First-principles data

bare Cu(111) versus methylated amorphous SiO2 (a model of SiOCH), with 2.8 Si-CH3 and 1.4 OH per nm², initial uptake of (benzene)(1,3-cyclohexadiene)ruthenium with no inhibitor, precursor at 10 Pa
functional: transition-state theory on r²SCAN+rVV10 (no better than guessing on published processes)
remark: this method missed its lab check on sticking probabilities; first steps on ideal surfaces, not a film's selectivity; one patch of a glass that a learned potential made; the limits are for a further step that takes 1 s or no time; the slab may have a lower form; this approach missed its lab check on selectivity; uptake on Cu(111) may be too high; uptake on SiOCH may be too low
log10 uptake-rate ratio, Cu(111) over SiOCH, at 150 °C (lower bound): 6.9
log10 uptake-rate ratio, Cu(111) over SiOCH, at 250 °C (lower bound): 5.9
log10 uptake-rate ratio, Cu(111) over SiOCH, at 350 °C (lower bound): 5.3
upper bound for the uptake rate on Cu(111) relative to that on SiOCH, as log10, at 150 °C: 9.3
upper bound for the uptake rate on Cu(111) relative to that on SiOCH, as log10, at 250 °C: 10.4
upper bound for the uptake rate on Cu(111) relative to that on SiOCH, as log10, at 350 °C: 11.2